Computed values

MgCrAs in P4/nmm
functional: r²SCAN+rVV10
maximum magnetic moment on an individual atom: 3.36 μB
μ_0M_s: 0.00 T
unsigned degree of spin polarisation at EF: 0.00 %
energy of the lowest non-ferromagnetic order relative to the ferromagnetic state: -429 meV per magnetic atom

MnF2 in Pbcn
functional: r²SCAN+U
maximum magnetic moment on an individual atom: 4.23 μB
μ_0M_s: 0.00 T
energy of the lowest non-ferromagnetic order relative to the ferromagnetic state: -18 meV per magnetic atom
expt.: MnF2 (rutile, P42/mnm): ordered moment 5 μB (for Mn)

hexagonal BaMn3FeF11 in P6_3, No. 173
functional: r2SCAN
maximum magnetic moment on an individual atom: 4.21 μB
μ_0M_s: 0.52 T
energy of the lowest non-ferromagnetic order relative to the ferromagnetic state: -68 meV per magnetic atom

cubic InVO3 in Pm-3m, No. 221
functional: r2SCAN
remark: the magnetic order is undecided
maximum magnetic moment on an individual atom: 0.85 μB
μ_0M_s: 0.25 T
unsigned degree of spin polarisation at EF: 44 %
energy of the lowest non-ferromagnetic order relative to the ferromagnetic state: 3 meV per magnetic atom

rhombohedral Ba3Ru2O9 in R-3c, No. 167
functional: r2SCAN
maximum magnetic moment on an individual atom: 0.94 μB
μ_0M_s: 0.23 T
energy of the lowest non-ferromagnetic order relative to the ferromagnetic state: 9 meV per magnetic atom

rhombohedral MnPtGa4 in R-3m, No. 166
functional: r2SCAN
maximum magnetic moment on an individual atom: 3.28 μB
μ_0M_s: 0.00 T
unsigned degree of spin polarisation at EF: 0.00 %
energy of the lowest non-ferromagnetic order relative to the ferromagnetic state: -27.5 meV per magnetic atom

monoclinic K2Ba3Fe8Co2As10 in C2/m, No. 12
functional: r2SCAN
maximum magnetic moment on an individual atom: 2.91 μB
μ_0M_s: 0.00 T
unsigned degree of spin polarisation at EF: 0.00 %

orthorhombic Ba3MgMn6Cu2As6Te2 in Imm2, No. 44
functional: r2SCAN
remark: the magnetic order is undecided
maximum magnetic moment on an individual atom: 4.39 μB
μ_0M_s: 0.00 T
energy of the lowest non-ferromagnetic order relative to the ferromagnetic state: -270 meV per magnetic atom

monoclinic Co2Sb2O5 in P2_1/c, No. 14
functional: r²SCAN+U+rVV10
maximum magnetic moment on an individual atom: 2.49 μB
μ_0M_s: 0.00 T
energy of the lowest non-ferromagnetic order relative to the ferromagnetic state: -17 meV per magnetic atom

CsNiO2 in Fd-3m
functional: r²SCAN+U
maximum magnetic moment on an individual atom: 1.77 μB
μ_0M_s: 0.00 T
energy of the lowest non-ferromagnetic order relative to the ferromagnetic state: -491 meV per magnetic atom

monoclinic NiFe2Cl6 in P2_1, No. 4
functional: r²SCAN+U+rVV10
remark: the magnetic order is undecided
maximum magnetic moment on an individual atom: 3.60 μB
μ_0M_s: 0.62 T
energy of the lowest non-ferromagnetic order relative to the ferromagnetic state: -1 meV per magnetic atom

orthorhombic Sr5VSb4 in Cmc2_1, No. 36
functional: r2SCAN
remark: the magnetic order is undecided
maximum magnetic moment on an individual atom: 2.43 μB
μ_0M_s: 0.09 T
unsigned degree of spin polarisation at EF: 100 %
energy of the lowest non-ferromagnetic order relative to the ferromagnetic state: 3 meV per magnetic atom

V3Ni in Pm-3n
functional: r2SCAN
maximum magnetic moment on an individual atom: 0.45 μB
μ_0M_s: 0.00 T
unsigned degree of spin polarisation at EF: 0.00 %
energy of the lowest non-ferromagnetic order relative to the ferromagnetic state: -7 meV per magnetic atom

trigonal TaVSbTe6 in P-31c, No. 163
functional: r²SCAN+rVV10
maximum magnetic moment on an individual atom: 1.78 μB
μ_0M_s: 0.00 T
unsigned degree of spin polarisation at EF: 0.00 %
energy of the lowest non-ferromagnetic order relative to the ferromagnetic state: -23 meV per magnetic atom

monoclinic YCrNbO6 in P2/c, No. 13
functional: r²SCAN+U
remark: the magnetic order is undecided
maximum magnetic moment on an individual atom: 2.12 μB
μ_0M_s: 0.23 T
unsigned degree of spin polarisation at EF: 100 %
energy of the lowest non-ferromagnetic order relative to the ferromagnetic state: 0.0 meV per magnetic atom

monoclinic YNiCoO4 in P2_1/m, No. 11
functional: r²SCAN+U
maximum magnetic moment on an individual atom: 1.65 μB
μ_0M_s: 0.00 T
energy of the lowest non-ferromagnetic order relative to the ferromagnetic state: -54 meV per magnetic atom

Cu2PtRuO5 in P2/m
functional: r2SCAN
remark: the magnetic order is undecided
maximum magnetic moment on an individual atom: 0.73 μB
μ_0M_s: 0.04 T
unsigned degree of spin polarisation at EF: 2 %

PuCuHg in Imma
functional: r2SCAN
maximum magnetic moment on an individual atom: 5.27 μB
μ_0M_s: 0.00 T
unsigned degree of spin polarisation at EF: 0.00 %
energy of the lowest non-ferromagnetic order relative to the ferromagnetic state: -8 meV per magnetic atom

Cr5CoGa3 in P4/nmm
functional: r2SCAN
maximum magnetic moment on an individual atom: 2.89 μB
μ_0M_s: 0.00 T
unsigned degree of spin polarisation at EF: 0.00 %

tetragonal Co2Ge3S8 in P-4, No. 81
functional: r2SCAN
maximum magnetic moment on an individual atom: 2.25 μB
μ_0M_s: 0.00 T
energy of the lowest non-ferromagnetic order relative to the ferromagnetic state: -125 meV per magnetic atom

cubic CoSc2Se4 in Fd-3m, No. 227
functional: r²SCAN+rVV10
maximum magnetic moment on an individual atom: 2.40 μB
μ_0M_s: 0.00 T
energy of the lowest non-ferromagnetic order relative to the ferromagnetic state: -23.9 meV per magnetic atom

monoclinic Y4Cu2MnFeO10 in Pm, No. 6
functional: r²SCAN+U
maximum magnetic moment on an individual atom: 3.86 μB
μ_0M_s: 0.00 T
energy of the lowest non-ferromagnetic order relative to the ferromagnetic state: -90 meV per magnetic atom

tetragonal CoPd2Au2 in I4/mmm, No. 139
functional: r2SCAN
remark: the magnetic order is undecided
maximum magnetic moment on an individual atom: 2.30 μB
μ_0M_s: 0.00 T
unsigned degree of spin polarisation at EF: 0.00 %
energy of the lowest non-ferromagnetic order relative to the ferromagnetic state: -3 meV per magnetic atom

TaVGe2 in P21/m
functional: r2SCAN
maximum magnetic moment on an individual atom: 1.44 μB
μ_0M_s: 0.00 T
unsigned degree of spin polarisation at EF: 0.00 %
energy of the lowest non-ferromagnetic order relative to the ferromagnetic state: -5 meV per magnetic atom